First-principles data

| crystal | symmetry | method | remark | phonon-limited electrical resistivity along a at 673 K [uOhm cm] | electrical resistivity due to phonon scattering at 673 K, current along c [uOhm cm] | phonon-limited electrical resistivity at 673 K, averaged over directions [uOhm cm] |
|---|---|---|---|---|---|---|
| Sc₂RuIn intermetallic | P4/mmm, No. 123 | RPBE + Boltzmann transport | the same calculation in r2SCAN missed its lab check | 44.7 | 23.3 | 34.2 |
| tantalum silicide (Ta₂Si) | I4/mcm, No. 140 | RPBE + Boltzmann transport | the same calculation in r2SCAN missed its lab check | 113 | 70.3 | 94.0 |
| LiIr intermetallic | P6̄m2, No. 187 | r²SCAN + spin-orbit coupling + Boltzmann transport | the same calculation in r2SCAN missed its lab check | 21.2 | 2390 | 31.7 |
| lanthanum osmium silicide (LaOs₂Si₂) | I4/mmm, No. 139 | r²SCAN + spin-orbit coupling + Boltzmann transport | the same calculation in r2SCAN missed its lab check | 73.8 | 33.2 | 52.4 |